Calculated properties

With HSE06 on r²SCAN geometries, we obtain for an O atom (bonded to 3 In and 1 Ga; 3.95 Å from the defect) at an O vacancy holding one H (charge +1; as H on metal; the missing O was bonded to 2 In and 2 Ga; nearest metals Ga at 2.1 Å, In at 2.2 Å, Ga at 2.4 Å, In at 2.9 Å and In at 3.4 Å) in In-Ga-O in the amorphous phase (In:Ga at. ratio 1:1) (remark: such values missed their lab check; a learned potential made the glass; the structure isn't a minimum in HSE06) a quadrupole coupling C_Q of ¹⁷O of -2.29 MHz.
Calculations on H interstitial near the amorphous Y<sub>2</sub>O<sub>3</sub>/amorphous SiO<sub>2</sub> interface (depth of 2.0 Å in amorphous SiO<sub>2</sub> from interface 1, 1 O neighbor(s) in charge state +1, 1 Si neighbor(s) in charge state -1) with HSE06 (remark: one site in one model; a metastable level; includes a wider rearrangement of the stack; the H stays a proton, with its electrons on the stack's own atoms; this method missed its lab check) yield a transition level above valence band of amorphous Y2O3 (+1/0) of 4.86 eV, a transition level below conduction band of amorphous Y2O3 (+1/0) of 0.29 eV, a transition level above valence band of amorphous SiO2 (+1/0) of 6.28 eV and a transition level below conduction band of amorphous SiO2 (+1/0) of 1.19 eV.
With LAK ΔSCF on r²SCAN geometries, we obtain for a Ti atom (bonded to 5 N at 2.03 to 2.12 Å and 1 O at 2.21 Å; bonded to the added O; 4.2 Å into the electrode from the electrode's outer plane) at O on N's site (4.2 Å into the electrode from the electrode's outer plane) in a stack of amorphous HfO2 between TiN(001) electrodes (remark: atoms' shifts narrowly missed their lab check; one small model of the interface; the stack has a lower, rebuilt form) a core-level Ti 2p binding-energy shift (relative to the same atom without the defect) of -0.05 eV.
Calculations on the etch step (*Ge)GeI3 + I(g) → *Ge• + GeI4(g) (I• breaking the last Ge-Ge back bond) on H-terminated Ge(111) with one H per top-layer Ge atom (A = 1.25 nm² per surface cell) with RPBE//r²SCAN+rVV10 (remark: r2SCAN+rVV10 missed its lab check on barriers; a barrierless path may exist; other bonds change too; semilocal DFT tends to lower or remove radicals' barriers; without the halogen atom's spin-orbit coupling) yield a transition-state energy (relative to the separated reactants) of 0.50 eV.
Calculations on Ca<sub>Si</sub> in TaSi<sub>2</sub> [P6<sub>2</sub>22, no. 180] with RPBE on r²SCAN geometries (remark: not checked against measurements) yield a solution energy (against bulk Ca and bulk Si) of 3.50 eV.
With BEEF-vdW on rev-vdW-DF2 geometries, we obtain for an ordered monolayer of the carboxylic acid C19H38O2 (R-COOH → RCOO* + H*, R = octadecyl, H* on a surface anion) on bare rutile TiO<sub>2</sub>(110) (2-molecule cell, 3.49 molecules/nm²) (remark: not checked against measurements; sensitive to the slab's thickness) a reaction energy per molecule (from the uncoated surface and the gas, negative if favourable) of -2.35 eV.
With TASK on r²SCAN+rVV10 geometries, we obtain for γ-InSe:As (R3m) with 2% of Se replaced by As (3.4 × 10^20 cm^-3) (3D bulk layered phase, charge-neutral ordered dopants, site bonded to 3 In, lower half of its layer along z, undoped r2SCAN+rVV10 cell, 3m dopant site, no spin-orbit) (remark: not checked against measurements; another form is close in energy, and other methods may prefer it) a dopant scattering potential for holes (rms matrix element times cell volume, between states 0.62 Å⁻¹ apart and 0.27 eV from the band edge) of 280 eV Å³.
With HSE06, we obtain for Tc on Hf's site in monoclinic HfO2 [P21/c] (charge 0, spin 3/2, about C1 symmetry, nucleus: Hf with 7 O at 2.04 to 2.22 Å, 3.17 Å from the atom with the most spin) (remark: hardly checked against measurements for such a metal; the isotropic part lacks core polarization) an isotropic ¹⁷⁷Hf hyperfine coupling a of 9.98 MHz and an axial ¹⁷⁷Hf hyperfine coupling b (A∥ = a + 2b) of 0.47 MHz.
With HSE06 ΔSCF on r²SCAN+rVV10 geometries, we obtain for a C atom (bonded to 3 H and Ga, and to Al of the surface; C-Ga 2.10 Å, C-surface Al 2.08 Å) of intact adsorbed GaMe3 on (0001) surface of AlN with three fluorine atoms for every four outermost aluminum atoms (adsorbed at a surface density of 1.00 × 10¹⁴ per cm²) (remark: its lab check passed, but had no case like this; the slab has an unscreened polarization field; the slab's own field lowers the top's lines by roughly 0.55 eV against the substrate's; at best metastable, as a reacted form is lower; a bond of the surface opens) a core-level C 1s binding energy (from the vacuum level of the adsorbate-free surface, calibrated to one measured line) of 289.84 eV.
With PBEsol, we obtain for SrF2 [Fm-3m] (fluorite-type structure, in shear on (001) along [100], other stresses relaxed) (remark: the same calculation in r2SCAN missed its lab check; in r2SCAN an instability sets in before the peak) an ideal shear strength (first peak of the true stress) of 9.52 GPa.
Calculations on the band of the symmetric Ru-O stretch of O bonded to Pt and Ru (one mode per cell) at the reacting site after the step RuO4 → RuO3* + O* on bare platinum (111) substrate (A<sub>cell</sub> = 1.1 nm²) with r²SCAN+rVV10 (remark: such values missed their lab check in r2SCAN+rVV10; the product may have lower forms) yield a harmonic wavenumber of 744 cm-1.
Calculations on a heterostructure of monolayer PtSe<sub>2</sub> on polar monolayer CuBiP<sub>2</sub>Se<sub>6</sub> (PtSe<sub>2</sub>(√3×√3)/polar layer(1×1), interlayer twist 30°, polar layer strained to commensurability, its Cu-free face at the interface, its dipole away from the interface) with r²SCAN+rVV10 (remark: not checked against measurements) yield a valence band maximum relative to the vacuum above (at 0.47 of the way from Γ to M in the supercell's folded zone) of -5.852 eV, a share of the valence band maximum on layer 1 from the bottom of 54 %, a share of the valence band maximum on layer 2 from the bottom of 46 %, a conduction band minimum relative to the vacuum above (at 0.71 of the way from Γ to K in the supercell's folded zone) of -4.402 eV, a share of the conduction band minimum on layer 1 from the bottom of 9 % and a share of the conduction band minimum on layer 2 from the bottom of 91 %.